DFT results

V_OH defect (one H inside an O vacancy) in a-In-Ga-Zn-O with In:Ga:Zn = 5:1:6, site mean; HSE06 (remark: a learned potential made the glass; not checked against measurements; in r2SCAN it would probably ionise first at some sites); lowest elementary-step barrier for H leaving a metal to become a hydroxyl, charge +1 1.14 eV; easiest single-hop barrier for hydrogen migration among the metal cations, charge state +1 1.37 eV
α-gallium sesquioxide (No. 167), B substitutional on Ga, isotropic average, 1×10²⁰ cm⁻³ neutral defects, B displaced from the lattice site after relaxation; r2SCAN + T-matrix and Boltzmann transport (remark: this method missed its lab check; the change in the bonds probably reaches beyond the atoms calculated); suppression of the phonon thermal conductivity at room temperature 15 %; increase in thermal resistivity at room temperature 11 m K/kW
low-density amorphous InGaZnO4 (5.24 g/cm³), O atom (neighbours Ga at 1.82 Å (which has 4 O), Zn at 1.92 Å (4 O), Zn at 1.98 Å (3 O); 2.96 Å from the defect) at interstitial H (charge -1; as H on metal; nearest metals Zn at 1.6 Å, Zn at 1.7 Å, Ga at 2.7 Å, Zn at 3.1 Å and In at 3.1 Å); LAK on r2SCAN geometries (remark: such values missed their lab check; a learned potential made the glass; usually not the lowest form at this charge); ¹⁷O quadrupole coupling C_Q (eQV_zz/h) 3.51 MHz; η (EFG) 0.68
tetragonal (P42/nmc) Hf0.5Zr0.5O2 with Ga on 12.5% of the cation sites and compensating vacancies on 3.12% of the O sites, clamped to the polar phase's (111) plane at +2% biaxial strain, in its own lowest orientation, one quasi-random Hf14Zr14Ga4O62 cell; r2SCAN+rVV10 (remark: the tetragonal cell is distorted, and is tetragonal only on average); average Bader charge of Ga 1.98 e; average Bader charge of Hf 2.73 e; average Bader charge of Zr 2.69 e; average Bader charge of O -1.35 e